Simulation summary

With r2SCAN, we obtain for SnO2:Ce (P42/mnm, 4.17% of the Sn sublattice, [Ce] = 1.1×10²¹ cm⁻³) (periodic array of neutral dopants, at the undoped r2SCAN lattice, no spin-orbit coupling) (remark: not checked against measurements) a mean energy of the Ce f level in the conduction band (above the valence band edge) of 2.78 eV, a bottom of the Ce f level in the conduction band (above the valence band edge) of 2.37 eV, a top of the Ce f level in the conduction band (above the valence band edge) of 3.4 eV, a filling of the Ce f level in the conduction band of 0.0 % and a share on Ce of the Ce f level in the conduction band of 92 %.